Compound	Space group	Case	Theory	Remark	Result
Hf<sub>2</sub>N<sub>2</sub>ClBr	R3m, rhombohedral	nanosheet, 2L	PBE+D3(BJ)	-	cleavage energy E<sub>cl</sub> 0.31 J m⁻²
Au6Cu	R-3m	-	EAM (force field)	-	c<sub>44</sub> 20.89 GPa
Ta2NbC3	I4/mmm	(001) surface, 20.2 Å film	LDA	-	workfunction 4.14 eV
GeTe	Ibam, orthorhombic	nanosheet, thickness 1 layer	rev-vdW-DF2	doubtful: the gap is so narrow that the bands may be crossed or inverted	theoretical minimum direct band gap 0.635 eV
MoSn2	P6222	(0001) surface, 9.9 Å film	HSE06	-	workfunction 4.07 eV
SrPdCdGa<sub>2</sub> intermetallic	P4/nmm, tetragonal	(100) face, 8.8 Å slab	PBEsol	doubtful	electronic density of states near the Fermi level (within about 0.2 eV) 0.446 states/eV per atom
Sn2Pb3Ge5	R3m	Bi substituting for Sn (site 1 of 2), 12.5% Bi	PBEsol	-	unit-cell parameter a 4.443 Å; lattice parameter c 53.97 Å; average bond length at the dopant site (4 nearest neighbors) 2.792 Å; change in average atomic volume 1.110 %
hexagonal GeSb<sub>2</sub>Te<sub>4</sub> (10-11)	-	3.7 Å slab	PBE	-	surface energy 0.30 J m⁻²
Nb3Sn	Pm-3m	(111) surface, 9.6 Å film	WC	doubtful: it includes the strain energy of another functional's geometry	surface energy 1.79 J m⁻²
Au<sub>3</sub>AgIn intermetallic	P3m1, trigonal	neutral gold vacancy (V<sub>Au</sub>) (next to 3 Ag, 6 Au and 2 In), 30-site supercell	vdW-DF2	doubtful	electronic density of states near the Fermi level (within about 0.4 eV) 0.281 states/eV per atom
InAlN<sub>2</sub> (indium aluminum nitride)	I-42d, tetragonal	(110) face, 5.0 Å slab	PBEsol	-	average nearest-neighbour interatomic distance 1.889 Å; distance between the top and bottom atomic planes of the slab 3.688 Å; smallest interatomic separation 1.803 Å
ZrTiO<sub>4</sub> (zirconium titanium oxide)	C2/m, monoclinic	(100) face, 10.1 Å slab	PBEsol	-	conduction band minimum below the vacuum level 4.04 eV
In4AsPO10	P1	-	MACE-MPA-0 (machine-learned potential)	-	isotropic aggregate V<sub>S</sub> 2.764 km s⁻¹; Θ<sub>D</sub> (elastic) 384.9 K
HfZrH4	C2/m	(010) surface, 7.0 Å film	PET-MAD-S 1.6 (machine-learned potential)	-	surface energy 1.84 J m⁻²
zircon-type HfSiO<sub>4</sub> (110)	-	7.0 Å slab	HSE06@PBE	-	conduction band minimum below the vacuum level 3.05 eV
YNbPd	I4mm	-	PBE	doubtful: it includes the strain energy of another functional's geometry	E<sub>form</sub> -0.17 eV atom⁻¹
Mn<sub>4</sub>SbAs<sub>3</sub>	P-6m2, hexagonal	-	PW91	doubtful: it includes the strain energy of another functional's geometry	ΔH<sub>mix</sub> relative to MnSb (P63/mmc) and MnAs (P63/mmc) 24.88 meV per atom
delta-Ni<sub>3</sub>Nb	-	substitutional iron on the niobium site (Fe<sub>Nb</sub>), 1/8 substitution	optB88-vdW	doubtful: it includes the strain energy of another functional's geometry	energy of substitution 1.45 eV
Ba<sub>2</sub>ZrTiO<sub>6</sub> (barium zirconium titanium oxide)	Fm-3m, cubic	neutral zirconium vacancy (V<sub>Zr</sub>), 40-site supercell	PBE	doubtful: the moment doesn't fit the electron count, so bands are partly filled on this k-mesh	total spin magnetic moment of the cell 3.333 μ_B; largest atomic spin magnetic moment 0.320 μ_B
AlScGaInO<sub>6</sub>	Cm, monoclinic	-	MACE-MPA-0 (machine-learned potential)	-	average volume per atom 11.7 Å3/atom
InGaAlN3	Cm	(010) surface, 8.1 Å film	HSE06@PBE	-	conduction band minimum below the vacuum level 4.00 eV
A-La<sub>2</sub>O<sub>3</sub>	-	neutral interstitial copper atom (Cu<sub>i</sub>), lanthanum-rich, 30 atoms/cell	PBEsol	-	ΔE<sub>f</sub> 4.13 eV
Na<sub>8</sub>MgIn<sub>3</sub>Pb<sub>4</sub> intermetallic	P-6m2, hexagonal	-	PBE	-	electronic density of states near the Fermi level (within about 0.4 eV) 0.359 states/eV per atom
tetragonal GeO<sub>2</sub> (100)	-	9.0 Å slab	SevenNet-0 (machine-learned potential)	-	surface energy 0.78 J m⁻²